DFT results

Measurements on EuSe (Fm-3m) find a formation enthalpy of -392.4 kJ/mol (rock-salt, 298 K). EuSe (Fm-3m, no. 225) was studied in MACE-MPA-0 (machine-learned potential), where its formation enthalpy equals -2.07 eV per atom.
Within PBE, Na2CuF4 (P21/c) (remark: doubtful) is found to have a directionally averaged hole effective mass (harmonic mean) of 7.781 mₑ.